Simulation summary

amorphous In-Ga-O with In:Ga = 1:5, Ga atom (with a share of the trapped electrons; neighbours O at 1.90, 1.90 and 1.94 Å; nearest metal Ga at 2.65 Å; 1.55 Å from the defect) at an O vacancy (charge 0; the missing O was bonded to 3 Ga; nearest metals Ga at 1.5 Å, Ga at 1.6 Å, Ga at 2.1 Å, Ga at 3.3 Å and Ga at 3.4 Å)
functional: LAK on r²SCAN geometries
remark: such values missed their lab check; a learned potential made the glass; the sign means little, as η is near 1
⁷¹Ga quadrupole coupling C_Q (eQV_zz/h): -18.9 MHz
ηQ: 0.90

amorphous Ga-Zn-O with Ga:Zn = 5:1, Ga atom (bonded to 5 O at 1.84 to 2.03 Å), pristine structure from quench run 5
functional: LAK on r²SCAN geometries
remark: such values missed their lab check; a learned potential made the glass; the sign means little, as η is near 1
⁷¹Ga quadrupole coupling C_Q (eQV_zz/h): -14.0 MHz